Simulation summary

TiGeO4 in Cmmm, Ge-site Ga (Ga_Ge), 1 in 4
functional: r2SCAN
substitution energy: 1.22 eV

Ga3P2As in P3m1, Ga-site In (In_Ga) (site 2 of 6), 1 in 24
functional: M06-SX
theoretical maximum gap around the Fermi energy: 1.877 eV
theoretical electronic gap between occupied and empty levels: 1.877 eV

ZrTi2V3C6 in C2/m
functional: PBEsol+DMFT
largest local d moment surviving at long times in the paramagnet: 0.157 μ_B
instantaneous d-shell moment (maximum over sites): 1.727 μ_B

BaCaPb in Pnma, Bi substituting for Pb, 1 in 8
functional: HSE06
theoretical maximum gap around the Fermi energy: 0.319 eV
net μ_spin per cell: 0.998 μ_B
maximum site-projected spin moment: 0.012 μ_B

ScHfZr6 in Amm2, neutral vacant Hf site (Va_Hf), 32-atom cell
functional: HSE06
mean density of states in a window of roughly ±0.4 eV centred on EF: 0.705 states/eV per atom

Ti2GaN in P6_3/mmc, Ga-site Co (Co_Ga), 1 in 8
functional: HSE03
mean density of states in a window of roughly ±0.4 eV centred on EF: 0.332 states/eV per atom

W5Mo3 in P4/mmm, (110) surface, 8.9 Å film
functional: HSE06
theoretical band gap: 0.00 eV

CaLaCuTe3 in P2_1/m
functional: MACE-MPA-0 (machine-learned potential)
V/N: 32.0 Å³/atom